DFT results

| compound | symmetry | case | functional | formation energy E_f [eV] |
|---|---|---|---|---|
| yttrium nickel boride (YNi5B2) | Immm | neutral missing B atom, relative to the pure elements, supercell of 32 atoms | r²SCAN+SOC | 1.93 |